Computed values

[r²SCAN] SrVSbO₆ (P312): energy above the lowest-energy combination of other phases = 82 meV/atom
[r²SCAN+rVV10] AlO(OH) (R3m): energy above the lowest-energy combination of other phases = 28 meV/atom
[HSE] Li₂CuAlSb₂ (P4̄m2): energy above the lowest-energy combination of other phases = 32 meV/atom
[r²SCAN+rVV10] PbI₂ (Pnma): energy above the lowest-energy combination of other phases = 40 meV/atom
[r²SCAN] MgCuIn (P6̄2m): energy above the lowest-energy combination of other phases = 30 meV/atom, total DOS at the Fermi energy = 0.28 per eV per atom
[vdW-DF-cx] BaPb2Cl6 (P-62m): energy above the lowest-energy combination of other phases = 31 meV/atom
[HSE06+D3] SbPoI (R3m): energy above the lowest-energy combination of other phases = 14 meV/atom
[r²SCAN] Sc₃Rh₄In (Im3̄m): energy above the lowest-energy combination of other phases = -7 meV/atom, total DOS at the Fermi energy = 0.23 per eV per atom
[r²SCAN] LiCa₂ScO₄ (I4/mmm): energy above the lowest-energy combination of other phases = 77 meV/atom
[r²SCAN+rVV10] CsLi₂BAs₂ (I4/mmm): energy above the lowest-energy combination of other phases = 101 meV/atom
[r²SCAN+rVV10] KSnSeCl (Pmn2₁): energy above the lowest-energy combination of other phases = 47 meV/atom
[r²SCAN+rVV10] NaNbTe2 (P-6m2): energy above the lowest-energy combination of other phases = 17 meV/atom
[r²SCAN] rhombohedral AgBiSe2 (R-3m): energy above the lowest-energy combination of other phases = -2 meV/atom
[r²SCAN+D4] YTeCl (Pmmn): energy above the lowest-energy combination of other phases = 30 meV/atom
[r²SCAN+rVV10] MoO3·H2O (P21): energy above the lowest-energy combination of other phases = -5 meV/atom
[r²SCAN] fluorite PaO₂: energy above the lowest-energy combination of other phases = -100 meV/atom, total DOS at the Fermi energy = 0.65 per eV per atom
[r²SCAN+rVV10] LiSi(HF₂)F₄ (C2/c): energy above the lowest-energy combination of other phases = 39 meV/atom
[r²SCAN] PbF₂ (Amm2): energy above the lowest-energy combination of other phases = 15 meV/atom
[r²SCAN+rVV10] InNb₂S₄ (R3̄m): energy above the lowest-energy combination of other phases = 47 meV/atom, total DOS at the Fermi energy = 0.48 per eV per atom
[r²SCAN+rVV10] Cs2BeGeSe4 (Fddd): energy above the lowest-energy combination of other phases = 7 meV/atom
[r²SCAN] Cs₃PO₄ (Imm2): energy above the lowest-energy combination of other phases = 31 meV/atom
[r²SCAN] Sr₃CdZn₅O₉ (Cc): energy above the lowest-energy combination of other phases = 57 meV/atom, E_coh per atom = 4.18 eV atom⁻¹
[r²SCAN+rVV10] Pd₄AuTl₃Se₂ (I4/mmm): energy above the lowest-energy combination of other phases = 48 meV/atom, total DOS at the Fermi energy = 0.33 per eV per atom
[r²SCAN] CsHBr₂ (C2/m): energy above the lowest-energy combination of other phases = 30 meV/atom
[r²SCAN] Na₃PO₄ (P2₁/m): energy above the lowest-energy combination of other phases = 19 meV/atom
[r²SCAN] Rb₂BaSnF₆ (R3): energy above the lowest-energy combination of other phases = 97 meV/atom
[r²SCAN] YZn₄Al₄P₈ (P3m1): energy above the lowest-energy combination of other phases = 30 meV/atom
[r²SCAN] BaB₂C₅ (C2): energy above the lowest-energy combination of other phases = 16 meV/atom, E_coh per atom = 6.82 eV atom⁻¹
[r²SCAN+D4] Li₃YBi₂Se₂S₄ (P3̄m1): energy above the lowest-energy combination of other phases = 10 meV/atom
[r²SCAN] Mg₂TlPb (Fm3̄m): energy above the lowest-energy combination of other phases = 77 meV/atom, total DOS at the Fermi energy = 0.38 per eV per atom
[r²SCAN] LiAg₂Sb (Cmcm): energy above the lowest-energy combination of other phases = 53 meV/atom, total DOS at the Fermi energy = 0.31 per eV per atom
[optB86b-vdW] HfH₂Br₂ (P4̄m2): energy above the lowest-energy combination of other phases = 31 meV/atom